{"formula": "antiperovskite Ca3SnO (210) surface", "sg": "Pm-3m", "xc": "r²SCAN", "surface energy γ [J/m^2]": 1.09}
{"formula": "tetragonal Sc5SiSe4 (001) surface", "sg": "I4/m", "xc": "r²SCAN", "surface energy γ [J/m^2]": 0.61}